DFT results

At the PBEsol level, an AlRu4Ta3(110) slab [P4/mmm] (d_slab = 8.6 Å) shows a DOS within ~0.2 eV of EF of 0.663 states/eV per atom.
According to rMS-RPBEl, Li2O6TeTi [R3] (remark: doubtful: it includes the strain energy of another functional's geometry) has a heat of formation of -1.89 eV/atom.
At the optPBE-vdW level, a neutral Co-on-Ta antisite (16-fold site) in TaCo [P63/mmc] (36-atom cell, Co-rich) (remark: doubtful: it includes the strain energy of another functional's geometry) shows a defect formation enthalpy ΔHf of 0.07 eV.
At the LAK level, AlSb [P42/mnm] shows a calculated E_gap of 1.21 eV. Measurements on AlSb (phase not stated) find a band gap of 1.6 eV (indirect, conduction minimum near X).
According to HSE06, BrK [R3m] has a K0 of 14 GPa. When BrK (NaCl structure, Fm-3m) is measured, the bulk modulus is 15.39 GPa (298 K, from single-crystal elastic constants).
According to PBEsol, C substituting for S in V5S4 [I4/m] (1 in 12) has a substitutional energy of 2.36 eV.
According to r²SCAN, Ag6O6Te [R-3] has a hole effective mass (harmonic mean over directions) of 1.393 m0.
At the r²SCAN+rVV10 level, the neutral point defect Ag_Rh in AgRh2Se4 [I41/amd] (relative to the pure elements, supercell of 28 atoms) (remark: doubtful: it includes the strain energy of another functional's geometry) shows a defect formation enthalpy ΔHf of 1.85 eV.
At the PBEsol+SOC level, a Cu2PuSi2(100) slab [I4/mmm] (d_slab = 3.9 Å) (remark: not the ground state) shows a DOS within ~0.2 eV of EF of 1.625 states/eV per atom, a largest single-site spin moment (m_max) of 4.833 μB and a maximum on-site orbital magnetic moment (absolute value) of 2.860 μB.
At the HSE06 level, the point defect Pt_Ni in F6NiPd [R-3] (1 of 4 replaced) (remark: doubtful: it includes the strain energy of another functional's geometry) shows a substitutional energy of 3.96 eV.
According to PBEsol+D3(BJ), an AuSn(110) slab [P4/mmm] (d_slab = 14.6 Å) has a DOS within ~0.2 eV of EF of 0.421 states/eV per atom.
At the N12 level, a 2D sheet of HISr shows an electron affinity (EA) of 2.27 eV.
According to PBEsol+DMFT, the point defect Li_Ni in B2Fe2Ni [P4/mbm] (1 of 8 replaced) has a largest screened d-shell local moment in the paramagnetic phase of 0.794 μB and a largest instantaneous d-shell magnetic moment of 1.877 μB.
At the GAM level, a β-GeN2Sr2(110) slab (d_slab = 9.7 Å) (remark: doubtful: it includes the strain energy of another functional's geometry) shows a surface energy γ of 0.62 J m-2.
According to HSE06, the (11-20) surface of GdGa2 [P6/mmm] (6.3 Å film) (remark: doubtful: it includes the strain energy of another functional's geometry) has a surface energy γ of 1.37 J m-2.
According to rVV10, BiInS2 [Cm] has a K0 of 35 GPa.